DFT results

SevenNet-l3i5 (machine-learned potential) gives HgMgS$_{2}$ (space group R3m) a lowest zone-centre optic mode frequency (negative when imaginary) of 49.24 1/cm.
SevenNet-l3i5 (machine-learned potential) gives Co$_{3}$PtSiGe$_{3}$ (space group Pm) a lowest zone-centre optic mode frequency (negative when imaginary) of 85.71 1/cm.
r2SCAN meta-GGA predicts that Al$_{3}$LuO$_{6}$ (space group R3) has a lowest zone-centre optic mode frequency (negative when imaginary) of 157.0 1/cm.
MACE-MPA-0 (machine-learned potential) predicts that BiNbSnNaO$_{6}$ (space group F$\bar{4}$3m) has a lowest zone-centre optic mode frequency (negative when imaginary) of -206.2 1/cm.
PET-OMat-S (machine-learned potential) gives VHf (space group P$\bar{6}$m2) a lowest zone-centre optic mode frequency (negative when imaginary) of 97.97 1/cm.
MACE-MPA-0 (machine-learned potential) predicts that Hg$_{5}$Se$_{4}$Te (space group I$\bar{4}$m2) (-2% uniaxial strain along [001]) has a lowest zone-centre optic mode frequency (negative when imaginary) of 20.75 1/cm.
DFT (PBE) gives CdMgS2 (space group R3m) a lowest zone-centre optic mode frequency (negative when imaginary) of 61.16 1/cm.
DFT (PBE) predicts that ScBN$_{2}$ (space group P3m1) (remark: doubtful) has a lowest zone-centre optic mode frequency (negative when imaginary) of 30.30 1/cm.
MACE-MPA-0 (machine-learned potential) predicts that Pd$_{3}$CoSi$_{4}$ (space group Pm) has a lowest zone-centre optic mode frequency (negative when imaginary) of 83.80 1/cm.
r2SCAN meta-GGA gives Ga$_{3}$InAs$_{4}$ (space group Amm2) (+1.5% biaxial strain in the (001) plane) a lowest zone-centre optic mode frequency (negative when imaginary) of 53.43 1/cm.
MACE-MPA-0 (machine-learned potential) gives NiCoRuSi$_{6}$ (space group P3m1) a lowest zone-centre optic mode frequency (negative when imaginary) of 71.99 1/cm.
PET-OMat-S (machine-learned potential) predicts that Ni$_{2}$Cu$_{3}$Co$_{3}$ (space group Pmm2) has a lowest zone-centre optic mode frequency (negative when imaginary) of 64.53 1/cm.
rev-vdW-DF2 gives B2NP (space group P-6m2) a lowest zone-centre optic mode frequency (negative when imaginary) of -222.6 1/cm.
PET-MAD-S 1.6 (machine-learned potential) gives Sn$_{3}$GeSi$_{2}$N$_{8}$ (space group Pm) a lowest zone-centre optic mode frequency (negative when imaginary) of 77.90 1/cm.
r2SCAN+D3(BJ) predicts that GaInS$_{2}$ (space group P$\bar{6}$m2) has a lowest zone-centre optic mode frequency (negative when imaginary) of 26.41 1/cm.
DFT (PBEsol) gives YNbO4 (space group P-4m2) a lowest zone-centre optic mode frequency (negative when imaginary) of -191.6 1/cm.